DFT results

- InGaAl2Sb4 [P1], P1 chemical order, 58% hetero-pairs: GGA-PBEsol effective mass of electrons 0.04 m₀